Simulation summary

LDA on r²SCAN+rVV10 geometries gives a substrate-free ZrO2 film 6 cation layers thick, cut parallel to the (101) plane of the tetragonal P42/nmc crystal (indexed on a 3.6 × 3.6 × 5.2 Å cell, bare, doped with 1 Ce for Zr per 45 Å² cell, dopants in the outermost cation layer) (remark: not checked against measurements) a Ce incorporation energy per Ce (fluorite CeO2 in, monoclinic ZrO2 out) of -0.686 eV per Ce and a dopant-induced shift in the vacuum-level step ΔE_vac (dopant side minus far side) of -0.33 eV.
PBEsol on r²SCAN+rVV10 geometries gives an m-Hf0.5Zr0.5O2 (001) slab in vacuum (P21/c, 6 cation layers) (Hf and Zr in alternate planes, 2×1 cell, bare, doped with 1 Ce for Hf per 53 Å² cell, dopants in the second cation layer at the face with the lower vacuum level before doping) (remark: not checked against measurements) a Ce incorporation energy per Ce (fluorite CeO2 in, monoclinic HfO2 out) of 0.602 eV per Ce and a vacuum-level step of the doped film minus that of the undoped film (each as the originally higher-level face minus the other) of 0.00 eV.